Computed values

Cd1 Pb3 Te4 in C2/m, monoclinic by DFT-LDA => E_form -0.3 eV/atom
As2 Ga4 Se1 Sn1 in I-42m, tetragonal by evGW0@r²SCAN => calculated bandgap energy 1.0 eV
Fe1 Ir2 Rh1 in I-4m2, tetragonal, P = 2 GPa by mBEEF => total magnetic moment per atom 0.9 Bohr magnetons per atom
Ca2 O3 V1 in Immm, orthorhombic, +1.6% uniaxial deformation along [010], cell otherwise fixed by PBEsol+DMFT => maximum dynamically screened moment of a d shell in the paramagnetic state 2.931 μB, largest instantaneous d-electron local moment 3.001 μB
Ag2 Ge1 Pt1 Sr1 in I4mm, tetragonal by r2SCAN meta-GGA => atomic volume 21 Å3/atom
Au2 Ba1 Si2 in I4/mmm, tetragonal by optPBE-vdW => atomic volume 22 Å3/atom
Cu3 Ga2 in C2/m, monoclinic by PET-OMAD-S (machine-learned potential) => E_form -0.1 eV/atom
Nb2V2CN3 in P3m1 by r²SCAN+SOC => atomic volume 10 Å3/atom
Co1 K1 O2 in P4/nmm, tetragonal, -1% isotropic strain within the (001) plane by LDA+U (remark: not the ground state) => highest spin magnetic moment among all atomic sites 2.998 μB
C3 Ge2 Si3 in P3m1, trigonal, [11-20], [1-100] shear strain component = +1.5% by AM05 => DOS within ~0.2 eV of EF 0.310 states/eV per atom, E_strained − E_unstrained -6.509 meV/atom, stress in shear 1.486 GPa
Al2 Se5 in I4/m, tetragonal by r2SCAN meta-GGA => atomic volume 25 Å3/atom
F2 Mn2 O1 Se2 Sr2 in I4/mmm, tetragonal by r2SCAN meta-GGA => effective mass of electrons 0.83 m_e
Ac1 Br1 Ge1 Mg1 in R-3m, rhombohedral, P = 0.5 GPa by HSE06+D3(BJ) => atomic volume 29 Å3/atom
Mo1 Ta1 W1 Zr1 in Pm, monoclinic by r2SCAN meta-GGA => average Zr-site bond length (14 nearest neighbors) 3.040 Å
As2 B3 In1 Sb2 in R3m, rhombohedral by r²SCAN+D3(BJ) => E_form 0.2 eV/atom
Al3 Ga1 N3 P1 in Cm, monoclinic by HSE06 hybrid DFT => calculated minimum direct band gap 0.684 eV, G_VRH 85.67 GPa, polycrystalline Young's modulus (Hill) 216.8 GPa, Hill-averaged Poisson ratio 0.266, calculated Vickers hardness (empirical relation) 12.94 GPa, longitudinal wave velocity of the polycrystalline aggregate 8.607 km/s